DFT results

## Fe4Co (C2/m, no. 12)
PBEsol results
spin polarisation of the electronic states near the Fermi level: 14.87 %
largest on-site spin moment: 2.392 μ_B

## MgCoIrSn (F-43m)
PBEsol results
volume: 15 Å3/atom

## C10H8Br2Cl2N2Pd (P-1), at 2 GPa
TASK results
remark: doubtful
directionally averaged hole effective mass (harmonic mean): 3.950 m_0

## ordered Sn0.8Ge0.2Se (I4, no. 79)
r²SCAN results
ΔE_f: -0.4 eV atom⁻¹

## Hf2PdN (Cmcm, no. 63)
BEEF-vdW results
volume: 15 Å3/atom

## Ba2MnB2O6 (C2/m, no. 12), FM spin arrangement
HSE06 results
largest on-site spin moment: 4.599 μ_B

## AgInSn (F-43m, no. 216)
PBEsol results
remark: without LO-TO splitting
ω_max(Γ): 139 cm^-1

## molybdenum disulfide (R-3m, no. 166), with the lattice vectors of NbS2
HSE06+D3(BJ) results
calculated band gap E_g: 0.0 eV

## Ca3CoO6 (Fm-3m, no. 225)
PBEsol results
R at 589 nm: 10.36 %
real refractive index (589 nm): 1.933
k at 589 nm: 0.151
real refractive index (193 nm): 1.988
k at 193 nm: 1.378

## dry ice (carbon dioxide), ε_[110] = +1.5%, uniaxial
r²SCAN+D3(BJ) results
electron band mass: 0.70 m_0

## CGe13Si2 (P3m1), +2% biaxial strain in the (0001) plane
GFN1-xTB (tight binding) results
calculated band gap E_g: 0.0 eV

## SbAlBP3 (Imm2, no. 44)
MACE-MPA-0 (machine-learned potential) results
remark: doubtful: it relaxed to a cell whose proportions differ from the given one's by over 8%
G_VRH: 16.91 GPa
polycrystalline Young's modulus (Hill): 45.34 GPa
isotropic Poisson ratio (VRH): 0.340
speed of sound (longitudinal, polycrystalline): 4.509 km s⁻¹
S-wave velocity of the polycrystalline material: 2.218 km s⁻¹
Debye temperature derived from elastic moduli: 271.7 K